Calculated properties

Calculations on AlZnHf4C2 (P-6m2) with r²SCAN yield a quadrupole coupling size (Al) of 18.1 MHz, a highest NQR line (Al) of 5.42 MHz, a field gradient Vzz (C) of 0.28 ×10²¹ V/m² and a field gradient's asymmetry (C) of 0.00. Calculations on Zn6AuPd3 (P2_1/m) with r²SCAN yield a mean Bader charge (Pd) of -0.53 e, a mean Bader charge (Au) of -0.68 e and a mean Bader charge (Zn) of 0.38 e. With r2SCAN+rVV10, we obtain for YBa2CsBr8 (P2/m) an electron effective mass of 1.80 m_e. With r2SCAN+rVV10, we obtain for SrS2H2 (P-3m1) an electron density of states mass of 1.5 m_e, an effective density of conduction states at 300 K of 4.5e+19 per cm³, a distance to the next conduction band of 1.69 eV, a hole mass of 1.3 m_e, a hole density of states mass of 2.9 m_e and an effective density of valence states at 300 K of 1.2e+20 per cm³.